Simulation summary

According to DFT (r2SCAN), an O atom (bonded to 1 In, 1 Ga and 1 Zn at 1.84 to 2.08 Å) in low-density amorphous InGaZnO4 (5.24 g/cm³) (defect-free, quenched sample 6) (remark: such values missed their lab check; a learned potential made the glass) has a ¹⁷O quadrupolar coupling constant C_Q of 4.91 MHz and a quadrupolar asymmetry parameter η_Q of 0.68.